Computed values

HfIr2Si2 (I4/mmm) by r²SCAN => resistivity times mean free path along worst axis 17.0 ×10⁻¹⁶ Ω m²
DyRu2SiC (Cmcm) by r²SCAN => resistivity times mean free path along worst axis 24.0 ×10⁻¹⁶ Ω m²